When cubic YScIrCu [F-43m] is calculated with r²SCAN, the DOS at the Fermi level is 0.57 per eV per atom.
When BaScSb [P4/nmm] is calculated with r2SCAN+rVV10, the Ba magnetic moment is 0.21 μB, the Sc magnetic moment is 0.78 μB and the Sb magnetic moment is -0.04 μB.
When monoclinic C$_{4}$H$_{12}$CuN$_{10}$O$_{8}$ [P2$_{1}$/c] is calculated with r2SCAN+rVV10, the NN N–H separation is 1.01 Å, the NN O–N separation is 1.24 Å, the NN C–N separation is 1.30 Å and the NN Cu–N separation is 1.99 Å.
When orthorhombic K$_{2}$PtAs$_{2}$ [Cmcm] is calculated with r2SCAN+rVV10 shifted to the HSE06 gap, the long-wavelength refractive index is 3.05, the ion-clamped dielectric constant is 9.32, the refractive index at 589 nm is 4.08, the optical anisotropy Δn in the long-wavelength limit is 0.469, the birefringence Δn at 589 nm is 1.002 and the threshold energy for direct absorption of 1 per micrometer is 1.46 eV.
When monoclinic Pd$_{5}$In [C2/m] is calculated with r²SCAN, the Pd 4d projected DOS at the Fermi level (states/eV per Pd atom) is 0.72, the In 5s projected DOS at the Fermi level (states/eV per In atom) is 0.084 and the In 5p projected DOS at the Fermi level (states/eV per In atom) is 0.18.
When monoclinic ZrTiCo$_{2}$Sb$_{2}$ [Pm] is calculated with r²SCAN, the hole band mass in a direction inclined at 3° to [100] is 1.4 mₑ, the b-axis hole mass m$_{h}$,b is 1.5 mₑ and the hole effective mass m$_{h}$* at 3° from the (001) normal is 1.9 mₑ.
We ran HSE on rhombohedral Rb$_{3}$Sc$_{3}$TiSe$_{8}$ [R-3m] and found that its calculated energy gap is 1.5 eV.
When tetragonal Ca$_{6}$ZnIn [I4/mmm] is calculated with r²SCAN (remark: metallic, and in good metals electrons carry most of the heat), the Pugh's ductility index (B/G) is 1.46, the speed of longitudinal sound waves is 4.27 km/s, the shear wave velocity is 2.56 km/s, the average sound velocity is 2.83 km/s, the Debye temperature is 258 K and the κ$_{L}$,min is 0.49 W m-1 K-1.
When orthorhombic MgCu$_{2}$Si [Cmcm] is calculated with r²SCAN, the zz component of the Mg electric-field-gradient tensor in its principal axis system is 0.78 ×10²¹ V/m², the η$_{Q}$(Mg) is 0.83, the Mg NQCC (absolute value) is 3.74 MHz, the highest Mg NQR frequency is 1.02 MHz, the zz component of the Cu electric-field-gradient tensor in its principal axis system is -2.40 ×10²¹ V/m² and the η$_{Q}$(Cu) is 0.30.
We ran r²SCAN on orthorhombic Ni$_{3}$Pt [Pnma] and found that its mean atomic volume is 12 Å³/atom.
We ran r²SCAN on tetragonal Pd$_{7}$SnSb$_{2}$Te$_{2}$ [I4/mmm] and found that its ΔE$_{f}$ is -0.4 eV atom⁻¹.
When monoclinic Sr2LaRuO6 [P2_1/c] is calculated with r²SCAN, the La 5d electron count per atom (filled states) is 1.3, the La 5d-band center vs. VBM (occupied states) is -2.82 eV, the La 4f electron count per atom (filled states) is 0.3, the La 4f-band center vs. VBM (occupied states) is -1.82 eV, the Ru 4d electron count per atom (filled states) is 5.5 and the Ru 4d-band center vs. VBM (occupied states) is -3.98 eV.
We ran r²SCAN on hexagonal SrPt$_{2}$Zn$_{3}$ [P6/mmm] and found that its L* (CIELAB colour) is 83, its CIELAB a* is 2, its CIELAB b* is 15 and its CIELAB chroma is 15.
We ran r²SCAN on Ag2HgRuF8 [P2/m] and found that its total magnetic moment per atom is 0.0 μ_B/atom.
We ran r²SCAN on rhombohedral Sr$_{4}$GeSi [R-3m] and found that its mean atomic volume is 37 Å³/atom.
We ran r²SCAN on hexagonal LaMgIr [P-62m] and found that its DOS at the Fermi level is 0.53 per eV per atom.